DFT results

We ran HSE06 on C on O's site next to In on Hf's site in monoclinic HfO2 (space group P21/c) (charge 0, spin 1/2, on the O site with 3 Hf at a mean 2.08 Å, about C1 symmetry, nucleus: O with 3 Hf at 2.05 to 2.10 Å, 2.82 Å from the atom with the most spin) and found that its smallest-magnitude principal value of the ¹⁷O hyperfine tensor is -5.17 MHz, its oxygen-17 hyperfine interaction tensor eigenvalue with the middle absolute value is -5.23 MHz, its largest-magnitude principal value of the ¹⁷O hyperfine tensor is -15.8 MHz and its core contribution to the ¹⁷O Fermi contact term is 2.67 MHz. When the Mg_Al-H_i associate in theta-alumina (charge +1, spin 1/2, on the Al site with 6 O at a mean 1.93 Å, about C1 symmetry, nucleus: O with 2 Al at 1.73 Å and 1 Mg at 1.94 Å, 2.82 Å from the atom with the most spin) is calculated with HSE06 (remark: HSE06, which gave the structure, may spread the hole too far), the smallest-magnitude principal value of the ¹⁷O hyperfine tensor is 0.45 MHz, the oxygen-17 hyperfine interaction tensor eigenvalue with the middle absolute value is 0.52 MHz, the largest-magnitude principal value of the ¹⁷O hyperfine tensor is -15.3 MHz and the core contribution to the ¹⁷O Fermi contact term is 4.12 MHz. When Ge on Zr's site next to N on O's site in monoclinic ZrO2 (space group P21/c) (charge 0, spin 1/2, on the O site with 3 Zr at a mean 2.09 Å, about C1 symmetry, nucleus: O with 1 Ge at 1.86 Å and 2 Zr at 2.07 to 2.18 Å, 2.73 Å from the atom with the most spin) is calculated with HSE06 (remark: this charge is never the stable one), the smallest-magnitude principal value of the ¹⁷O hyperfine tensor is -2.52 MHz, the oxygen-17 hyperfine interaction tensor eigenvalue with the middle absolute value is -2.89 MHz, the largest-magnitude principal value of the ¹⁷O hyperfine tensor is -11.9 MHz and the core contribution to the ¹⁷O Fermi contact term is 2.07 MHz. When Os on Zn's site in wurtzite ZnO (space group P63mc) (charge +3, spin 1/2, about Cs symmetry, nucleus: O with 4 Zn at 1.93 to 1.99 Å, 3.94 Å from the atom with the most spin, mean of 2 alike) is calculated with HSE06, the smallest-magnitude principal value of the ¹⁷O hyperfine tensor is -2.04 MHz, the oxygen-17 hyperfine interaction tensor eigenvalue with the middle absolute value is -2.13 MHz, the largest-magnitude principal value of the ¹⁷O hyperfine tensor is -4.70 MHz and the core contribution to the ¹⁷O Fermi contact term is 0.53 MHz.